Computed values

We ran MACE-MPA-0 (machine-learned potential) on Zr5Cu3 (P4/mmm, No. 123) ((001) plane strained biaxially by +1.5%, remaining dimensions unchanged) and found that its E_strained − E_unstrained is 6.007 meV atom⁻¹ and its ⟨σ∥⟩ (tension positive) is 3.325 GPa.
When Ge6Se5Te (C2/m, No. 12) (ε_biax = -1% in the (010) plane) is calculated with MACE-MPA-0 (machine-learned potential), the E_strained − E_unstrained is 0.850 meV atom⁻¹ and the ⟨σ∥⟩ (tension positive) is -0.587 GPa.
We ran PET-OMAD-S (machine-learned potential) on Sc8Cd3Ag (C2/m, No. 12) (shear strain of +2.25% between the [010] and [100] directions) and found that its E_strained − E_unstrained is 1.009 meV atom⁻¹ and its τ is 0.659 GPa.
When LaLi3Al2 (P6/mmm) (+1% uniaxial strain along [11-20], other dimensions held) is calculated with r2SCAN, the E_strained − E_unstrained is 0.034 meV atom⁻¹ and the stress along the uniaxial loading direction (positive for tension) is -0.013 GPa.
We ran GFN1-xTB (tight binding) on SiGe (P-6m2, No. 187) ((10-10) plane strained biaxially by +1.5%, remaining dimensions unchanged) and found that its E_strained − E_unstrained is 5.541 meV atom⁻¹ and its ⟨σ∥⟩ (tension positive) is 2.436 GPa.
When ZrTi3B2 (P-1) (+0.75% biaxial strain in the (100) plane) is calculated with PET-MAD-S 1.6 (machine-learned potential), the E_strained − E_unstrained is 1.333 meV atom⁻¹ and the ⟨σ∥⟩ (tension positive) is 2.010 GPa.
When Hg4SSeTe2 (I-4, No. 82) (ε_biax = +2.4% in the (100) plane) is calculated with Stillinger-Weber (force field), the E_strained − E_unstrained is 6.017 meV atom⁻¹ and the ⟨σ∥⟩ (tension positive) is 1.312 GPa.
We ran PBEsol on Hg2Cd3Se4Te (Imm2) (+2% biaxial strain in the (100) plane) (remark: doubtful: it relaxed to a cell whose proportions differ from the given one's by over 8%) and found that its E_strained − E_unstrained is 5.117 meV atom⁻¹ and its ⟨σ∥⟩ (tension positive) is 1.466 GPa.